Simulation summary

CaTi4O8 [P-1, triclinic]
functional: r2SCAN+U
average on-site IFC (Ca): 116 N/m
average on-site IFC (Ti): 327 N/m
average on-site IFC (O): 201 N/m